We ran HSE06 on AuHfTi (P-3m1) (on the lattice of TiNbAu) and found that its density of states within about 0.2 eV of the Fermi level is 0.858 states/eV per atom.